Relaxed structures from a DFT study of Te on P's site at the P core of the 30° Shockley partial in InP (F-43m)

They can include metastable forms and reference structures, such as a clean host or a free molecule. Learned potentials proposed many of the starting structures, and made any amorphous part.

The defect in the dipole's cell (In288P287Te, charge -1), relaxed in r2SCAN:
576
Lattice="22.3452 -20.4671 0.9988 21.172 20.4671 -0.9253 0 0 16.707" pbc="T T T"
P 13.009 9.79 -0.404
In 27.558 7.229 -0.254
P 27.526 9.785 -0.253
In 15.437 10.632 -0.273
In 29.92 10.669 -0.341
P 17.903 6.389 -0.227
P 25.152 6.378 -0.194
In 20.321 7.229 -0.19
P 20.293 9.785 -0.204
In 22.706 10.634 -0.199
P 15.467 13.193 -0.246
P 22.709 13.19 -0.157
In 17.891 14.042 -0.166
In 25.118 14.048 -0.192
In 25.225 3.822 -0.135
P 17.96 16.598 -0.07
P 25.154 16.602 -0.107
In 15.78 0.432 0.02
In 22.948 0.416 0.022
In 20.384 17.467 -0.043
P 13.404 -0.433 0.127
In 27.999 -2.982 0.234
In 13.503 -2.99 0.251
P 30.531 -7.234 0.392
P 32.975 -3.744 0.369
In 11.163 -6.447 0.463
In 32.95 -6.325 0.484
P 11.148 -3.911 0.489
P 8.745 -7.256 0.623
In 6.385 -2.987 0.77
In 35.414 -2.929 0.853
P 6.473 -0.438 0.994
In 4.118 0.443 0.998
P 42.935 -0.443 1.129
In 40.549 0.425 1.183
P 35.614 -0.398 1.285
P 4.415 2.993 1.257
In 6.874 3.806 1.346
P 6.93 6.374 1.437
In 35.927 3.885 1.522
P 35.974 6.435 1.559
In 9.368 7.196 1.617
P 11.887 2.916 1.747
P 33.521 3.128 1.691
In 31.151 7.298 1.703
P 31.133 9.844 1.731
In 11.797 10.671 1.666
P 9.795 -0.575 1.763
In 14.291 3.815 1.847
P 14.247 6.379 1.764
P 28.769 6.391 1.829
In 16.669 7.226 1.85
P 16.658 9.786 1.825
In 26.317 10.631 1.842
In 28.831 3.83 1.889
P 21.531 6.376 1.905
In 23.942 7.224 1.894
P 23.909 9.78 1.886
In 19.078 10.633 1.882
P 19.097 13.192 1.924
P 26.309 13.184 1.883
In 21.513 14.048 1.941
P 31.264 -0.456 1.977
P 19.188 2.976 1.952
P 26.433 2.97 1.957
In 21.6 3.82 1.967
P 21.574 16.605 2.037
In 23.99 17.474 2.008
P 24.183 -0.443 2.105
In 19.329 0.424 2.115
In 26.581 0.416 2.069
P 16.925 -0.424 2.153
In 12.051 0.372 2.178
P 19.525 -17.483 2.304
In 21.933 -16.62 2.263
P 22.008 -14.061 2.342
P 19.588 -7.238 2.349
In 21.999 -6.394 2.336
P 21.934 -3.839 2.256
In 17.078 -2.977 2.279
In 24.346 -2.995 2.266
In 33.505 0.661 2.334
In 17.204 -13.192 2.399
In 24.425 -13.211 2.353
P 24.449 -10.652 2.375
P 17.207 -10.638 2.422
In 19.614 -9.793 2.374
In 26.872 -9.814 2.422
P 26.861 -7.253 2.384
In 14.743 -6.378 2.428
P 14.677 -3.822 2.37
P 29.235 -3.843 2.354
In 31.653 -2.954 2.393
In 12.37 -9.784 2.549
In 29.282 -6.401 2.46
P 31.731 -10.691 2.563
P 12.342 -7.23 2.574
P 34.164 -7.22 2.601
In 9.911 -2.938 2.559
In 7.538 -6.426 2.73
In 36.598 -6.4 2.831
P 7.554 -3.89 2.82
P 36.656 -3.841 2.924
In 39.104 -3.011 3.026
P 2.986 -0.432 3.109
In 7.904 0.41 3.057
In 0.596 0.433 3.169
P 39.359 -0.463 3.251
In 36.972 0.369 3.357
P 8.111 2.956 3.452
P 37.098 2.953 3.572
P 10.586 6.319 3.737
In 34.775 7.28 3.656
In 10.572 3.732 3.759
In 32.382 3.991 3.806
P 32.347 6.52 3.795
In 13.003 7.212 3.834
P 13.01 9.788 3.774
In 29.929 10.662 3.836
In 27.561 7.239 3.919
P 27.528 9.793 3.922
In 15.434 10.637 3.903
P 15.458 13.2 3.931
P 15.53 2.969 3.968
P 30.039 2.968 3.963
In 17.952 3.816 4.025
In 25.222 3.822 4.037
P 17.892 6.374 3.95
P 25.157 6.379 3.979
In 20.311 7.222 3.987
P 20.29 9.78 3.972
In 22.704 10.633 3.978
P 22.716 13.192 4.02
In 17.885 14.042 4.014
In 25.126 14.052 3.986
In 30.126 0.388 4.105
P 22.821 2.969 4.061
P 17.947 16.599 4.119
P 25.176 16.611 4.081
In 20.37 17.466 4.134
P 27.739 -0.454 4.192
P 20.579 -0.438 4.186
In 15.655 0.419 4.22
In 22.974 0.417 4.178
P 23.133 -17.475 4.346
In 20.715 -2.989 4.332
P 13.234 -0.43 4.346
In 18.316 -16.631 4.401
In 25.559 -16.619 4.351
P 25.634 -14.059 4.443
In 20.801 -13.211 4.434
P 23.215 -7.246 4.43
In 18.376 -6.392 4.435
P 25.57 -3.851 4.372
P 18.313 -3.839 4.355
In 27.988 -2.997 4.417
P 18.393 -14.068 4.472
In 28.063 -13.218 4.514
P 20.819 -10.652 4.459
P 28.095 -10.653 4.524
In 16.001 -9.792 4.514
In 23.233 -9.804 4.46
P 15.973 -7.24 4.494
In 25.634 -6.407 4.461
P 32.987 -3.732 4.543
In 13.462 -2.976 4.464
P 13.599 -10.643 4.602
In 30.523 -9.803 4.631
P 30.535 -7.228 4.568
In 11.117 -6.354 4.663
In 32.953 -6.316 4.66
P 11.056 -3.783 4.693
P 8.736 -7.258 4.807
In 6.42 -3.002 4.94
In 35.452 -2.973 5.023
P 6.656 -0.443 5.127
In 33.588 0.655 5.13
In 4.248 0.435 5.183
P 42.885 -0.441 5.301
In 40.495 0.427 5.377
P 4.433 2.992 5.439
P 35.828 -0.474 5.487
In 6.874 3.832 5.518
P 6.929 6.392 5.615
In 35.952 3.891 5.673
P 35.982 6.438 5.726
In 9.366 7.206 5.796
In 11.797 10.672 5.841
P 11.836 2.881 5.929
P 33.564 3.104 5.863
P 14.232 6.356 5.945
In 31.144 7.299 5.904
P 31.132 9.84 5.916
In 14.267 3.787 6.029
In 28.819 3.832 6.03
P 28.762 6.391 6.001
In 16.658 7.212 6.026
P 16.651 9.775 5.998
In 26.316 10.625 6.02
P 19.199 2.975 6.121
P 26.425 2.969 6.128
In 21.609 3.821 6.141
P 21.533 6.376 6.078
In 23.944 7.222 6.067
P 23.908 9.777 6.062
In 19.073 10.625 6.058
P 19.096 13.183 6.096
P 26.303 13.177 6.067
In 21.511 14.044 6.114
P 31.468 -0.384 6.182
P 21.569 16.602 6.207
In 23.98 17.478 6.18
P 16.984 -0.439 6.256
P 24.161 -0.449 6.285
In 19.372 0.424 6.255
In 26.547 0.415 6.265
In 21.925 -16.619 6.439
P 21.932 -3.842 6.431
In 17.105 -2.991 6.437
In 24.343 -2.999 6.444
P 19.513 -17.481 6.481
P 22.004 -14.059 6.519
In 24.421 -13.206 6.529
In 19.616 -9.794 6.549
P 19.589 -7.24 6.524
In 21.999 -6.396 6.512
P 14.718 -3.864 6.509
P 29.26 -3.819 6.529
In 12.099 0.383 6.535
In 17.21 -13.19 6.57
P 17.208 -10.638 6.595
P 24.45 -10.646 6.552
In 26.874 -9.804 6.604
P 26.869 -7.242 6.563
In 14.763 -6.414 6.588
In 29.293 -6.383 6.637
In 31.681 -2.908 6.569
P 31.73 -10.685 6.741
In 12.381 -9.83 6.694
P 12.368 -7.287 6.681
P 34.161 -7.22 6.777
In 7.533 -6.446 6.917
In 9.934 -3.103 6.915
In 36.595 -6.404 7.019
P 7.53 -3.903 7.026
P 36.642 -3.847 7.129
In 39.081 -2.995 7.209
P 2.979 -0.427 7.234
In 0.592 0.437 7.303
In 7.666 0.433 7.323
P 39.295 -0.442 7.458
In 36.907 0.455 7.604
P 8.088 2.959 7.624
P 9.937 -0.635 7.768
P 37.095 3.009 7.762
In 34.77 7.257 7.83
P 10.578 6.316 7.914
P 13.007 9.786 7.949
In 10.564 3.731 7.954
In 32.365 3.899 7.954
P 32.356 6.451 7.961
In 12.998 7.21 8.011
In 29.916 10.648 8.018
P 15.564 2.973 8.135
P 29.999 2.997 8.129
P 17.901 6.387 8.125
In 27.557 7.222 8.099
P 20.289 9.783 8.149
P 27.521 9.777 8.1
In 15.434 10.628 8.079
P 15.464 13.189 8.106
In 30.177 0.45 8.211
P 22.825 2.968 8.239
In 17.976 3.833 8.193
In 25.229 3.821 8.216
P 25.151 6.376 8.157
In 20.319 7.227 8.161
In 22.703 10.631 8.154
P 22.704 13.186 8.199
In 17.887 14.039 8.185
In 25.112 14.04 8.166
P 27.784 -0.438 8.341
P 17.952 16.596 8.281
P 25.134 16.594 8.259
In 20.372 17.466 8.306
P 20.574 -0.436 8.362
In 15.865 0.436 8.356
In 22.968 0.415 8.363
P 23.131 -17.473 8.519
In 25.557 -16.615 8.526
P 18.317 -3.843 8.531
P 25.578 -3.842 8.548
In 20.718 -2.988 8.509
P 13.531 -0.491 8.457
In 18.326 -16.617 8.584
P 25.632 -14.056 8.617
In 20.801 -13.204 8.612
P 20.819 -10.645 8.637
In 23.234 -9.798 8.637
P 23.217 -7.241 8.608
In 18.377 -6.397 8.611
In 25.636 -6.399 8.638
In 13.555 -3.046 8.621
In 27.998 -2.983 8.586
P 18.392 -14.056 8.652
In 28.062 -13.223 8.698
P 28.093 -10.656 8.705
In 15.996 -9.806 8.692
P 15.974 -7.253 8.673
P 30.53 -7.229 8.747
P 32.974 -3.742 8.722
P 13.593 -10.662 8.774
In 30.519 -9.803 8.81
In 11.185 -6.574 8.818
In 32.949 -6.322 8.837
P 11.235 -4.061 8.839
P 8.743 -7.279 8.987
In 6.358 -3.004 9.129
In 35.414 -2.927 9.204
P 6.401 -0.448 9.33
In 4.064 0.462 9.383
P 42.914 -0.442 9.456
In 40.533 0.429 9.523
P 35.614 -0.395 9.636
P 4.408 3.001 9.625
In 6.871 3.81 9.712
P 6.927 6.375 9.8
In 35.925 3.884 9.876
P 35.971 6.434 9.914
P 9.982 -0.646 10.019
P 33.52 3.126 10.045
In 9.364 7.199 9.979
In 11.795 10.672 10.018
P 11.907 2.913 10.076
P 14.252 6.38 10.116
In 31.149 7.28 10.057
P 31.137 9.823 10.085
In 14.318 3.819 10.197
In 28.829 3.823 10.243
P 28.765 6.382 10.182
In 16.675 7.228 10.204
In 23.948 7.229 10.246
P 16.657 9.786 10.178
P 23.913 9.784 10.239
In 19.077 10.632 10.236
In 26.322 10.634 10.195
P 26.317 13.188 10.238
P 31.262 -0.456 10.333
P 19.207 2.98 10.297
P 26.431 2.967 10.31
In 21.614 3.828 10.316
P 21.538 6.382 10.255
P 19.089 13.189 10.276
In 21.504 14.043 10.294
In 26.58 0.413 10.424
P 21.549 16.599 10.39
In 23.957 17.469 10.364
P 17.032 -0.438 10.463
P 24.181 -0.443 10.461
In 12.267 0.395 10.468
In 19.408 0.431 10.453
In 21.926 -16.615 10.615
P 21.934 -3.837 10.61
In 17.13 -2.991 10.624
In 24.347 -2.994 10.62
P 19.518 -17.48 10.657
P 22.002 -14.057 10.695
In 24.419 -13.207 10.706
P 24.445 -10.648 10.73
In 19.612 -9.793 10.728
P 26.858 -7.25 10.742
P 19.587 -7.238 10.705
In 21.998 -6.393 10.69
P 14.746 -3.872 10.716
P 29.232 -3.841 10.71
In 31.651 -2.953 10.748
In 33.505 0.66 10.689
In 17.201 -13.194 10.752
P 17.204 -10.64 10.777
In 26.868 -9.81 10.783
In 14.777 -6.424 10.774
In 29.28 -6.399 10.816
In 9.988 -3.117 10.841
P 31.729 -10.69 10.919
In 12.396 -9.874 10.893
P 12.401 -7.34 10.898
P 34.162 -7.22 10.953
In 7.548 -6.418 11.09
In 36.596 -6.4 11.182
P 7.569 -3.868 11.174
P 36.653 -3.841 11.276
In 7.822 0.379 11.316
In 39.099 -3.009 11.377
P 2.891 -0.438 11.444
In 0.525 0.442 11.511
P 39.357 -0.461 11.6
In 36.97 0.372 11.71
P 8.154 2.907 11.782
P 37.094 2.956 11.929
In 34.778 7.268 12.023
In 10.617 3.715 12.113
P 10.593 6.305 12.084
P 13.009 9.79 12.124
In 32.381 3.987 12.162
P 32.348 6.515 12.152
In 13.007 7.217 12.184
In 29.928 10.652 12.186
P 15.568 2.98 12.314
P 30.038 2.966 12.319
P 17.906 6.388 12.302
P 25.157 6.379 12.333
In 20.323 7.23 12.339
In 27.561 7.234 12.272
P 20.295 9.786 12.325
P 27.527 9.788 12.275
In 15.434 10.639 12.255
In 22.708 10.636 12.331
P 15.455 13.202 12.284
In 25.122 14.051 12.336
P 22.822 2.971 12.416
In 17.983 3.832 12.371
In 25.224 3.823 12.391
P 22.713 13.192 12.371
In 17.881 14.043 12.368
P 25.164 16.606 12.423
In 15.814 0.432 12.513
In 22.981 0.419 12.541
In 30.123 0.387 12.461
P 17.938 16.6 12.473
In 20.359 17.467 12.491
P 13.444 -0.459 12.575
P 27.734 -0.454 12.551
P 20.588 -0.433 12.56
P 23.117 -17.471 12.7
In 25.543 -16.608 12.712
P 18.325 -3.837 12.724
P 25.566 -3.848 12.73
In 20.726 -2.985 12.693
In 18.311 -16.627 12.756
P 18.388 -14.064 12.83
P 25.627 -14.05 12.797
In 20.796 -13.208 12.79
P 20.814 -10.648 12.817
In 23.228 -9.8 12.815
P 23.21 -7.243 12.788
In 18.381 -6.392 12.796
In 25.63 -6.404 12.818
In 13.524 -3.018 12.787
In 27.985 -2.996 12.773
In 28.061 -13.226 12.879
P 28.095 -10.659 12.881
In 16.003 -9.798 12.877
P 15.98 -7.247 12.866
P 30.534 -7.229 12.923
P 11.16 -3.947 12.94
P 32.987 -3.733 12.897
P 13.604 -10.657 12.981
In 30.521 -9.805 12.989
In 11.175 -6.487 12.963
In 32.952 -6.317 13.014
P 8.751 -7.269 13.155
In 6.389 -2.96 13.283
In 35.453 -2.973 13.378
P 6.505 -0.403 13.424
In 4.13 0.443 13.504
In 33.59 0.653 13.487
P 42.864 -0.44 13.664
In 40.478 0.427 13.736
P 35.833 -0.474 13.843
P 4.421 2.99 13.787
In 6.89 3.774 13.862
In 35.951 3.894 14.035
P 6.936 6.35 13.961
P 35.981 6.441 14.098
In 9.368 7.187 14.147
Te 9.862 -0.566 14.161
P 33.564 3.104 14.219
In 11.795 10.668 14.194
P 11.927 2.957 14.274
P 14.26 6.404 14.294
In 31.144 7.302 14.258
P 31.134 9.844 14.27
In 28.819 3.833 14.385
In 14.336 3.851 14.378
P 21.536 6.379 14.433
P 28.762 6.392 14.356
In 16.684 7.24 14.379
In 23.947 7.224 14.422
P 16.662 9.796 14.351
P 23.91 9.779 14.416
In 19.083 10.636 14.411
In 26.318 10.625 14.373
P 19.098 13.192 14.449
P 26.303 13.177 14.413
P 31.469 -0.384 14.536
P 19.202 2.98 14.48
P 26.423 2.97 14.485
In 21.611 3.824 14.497
In 21.513 14.048 14.467
In 23.979 17.477 14.528
P 16.976 -0.426 14.642
In 19.369 0.429 14.629
In 26.543 0.416 14.625
P 21.567 16.603 14.558
P 24.154 -0.446 14.654
In 12.378 0.47 14.692
P 19.505 -17.481 14.835
In 21.916 -16.615 14.795
P 21.928 -3.838 14.797
In 17.108 -2.978 14.799
In 24.34 -2.996 14.804
P 22 -14.056 14.873
In 17.209 -13.187 14.931
In 24.417 -13.202 14.885
P 24.448 -10.643 14.906
In 19.613 -9.791 14.91
P 19.585 -7.235 14.891
P 26.869 -7.242 14.916
In 21.996 -6.393 14.872
P 14.718 -3.848 14.883
P 29.26 -3.819 14.883
In 31.681 -2.909 14.924
P 17.206 -10.633 14.963
In 26.873 -9.804 14.958
In 14.76 -6.403 14.951
In 29.293 -6.383 14.991
P 31.731 -10.699 15.092
In 12.382 -9.82 15.07
P 12.367 -7.275 15.067
P 34.16 -7.223 15.131
In 9.957 -3.224 15.088
In 7.53 -6.439 15.258
P 7.526 -3.893 15.347
In 36.594 -6.405 15.374
P 36.642 -3.847 15.484
In 39.081 -2.996 15.568
P 2.951 -0.43 15.593
In 0.573 0.438 15.668
In 7.68 0.423 15.654
P 39.299 -0.444 15.826
In 36.911 0.451 15.964
P 8.123 2.94 15.981
P 37.097 3.006 16.119
In 34.766 7.28 16.198
In 10.601 3.713 16.315
In 32.366 3.906 16.309
P 10.586 6.305 16.262
P 32.356 6.459 16.318
In 13.001 7.215 16.365
P 15.56 2.982 16.497
P 30.001 3.001 16.484
In 30.179 0.453 16.565
P 22.82 2.969 16.598
In 17.972 3.833 16.552
P 20.547 -0.432 16.745
P 27.787 -0.437 16.696
P 23.129 -17.472 16.868
In 18.327 -16.619 16.942
In 25.556 -16.614 16.876
P 18.297 -3.829 16.904
P 25.581 -3.841 16.903
In 20.704 -2.985 16.873
P 18.395 -14.058 17.009
P 25.633 -14.055 16.967
In 20.803 -13.205 16.97
In 28.068 -13.236 17.04
P 20.822 -10.647 16.993
In 23.235 -9.799 16.992
P 15.958 -7.232 17.046
P 23.219 -7.241 16.963
In 18.365 -6.385 16.975
In 25.638 -6.398 16.991
P 28.096 -10.666 17.051
In 15.989 -9.787 17.056
P 13.583 -10.632 17.158
In 30.522 -9.81 17.16
